First-principles data

| formula | symmetry | case | method | result |
|---|---|---|---|---|
| T′-CuLa₂O₄ | - | Ca substituting for Cu, 1 in 5 | r2SCAN meta-GGA | substitution energy E_sub -4.20 eV |
| Au₃Mg₂Ca₃ | P-31m | - | DFT-LDA | density of states within about 0.4 eV of the Fermi energy 0.553 states/eV per atom |
| W₄NbS₈Se₂ | Cm | - | rVV10 | density of states within about 0.4 eV of the Fermi energy 0.281 states/eV per atom |
| fluorite-type In₂Pt | - | W substituting for In, 1 in 16 | HSEsol | density of states within about 0.4 eV of the Fermi energy 0.416 states/eV per atom |
| NbRb₃Se₃Te | R3m | neutral Nb interstitial, 32-atom cell | HSE06 hybrid DFT | calculated gap between the highest occupied and lowest unoccupied levels 0.951 eV; total spin moment per cell 1 μ_B; largest local spin magnetic moment μ_spin 1.101 μ_B |
| Nb₂VAlO₈ | Cm | - | r2SCAN meta-GGA | average nearest-neighbor distance around Al (CN = 6) 1.926 Å; average nearest-neighbor distance around V (CN = 6) 1.996 Å |
| (0 0 1) Ti₅C₄O surface | Immm | 7.6 Å film | r2SCAN+rVV10 | calculated VBM–CBM gap 0.00 eV |
| LaNbO4 | I41/a | Re substituting for Nb, 1 in 8 | PET-OMat-S (machine-learned potential) | substitution energy E_sub 4.72 eV |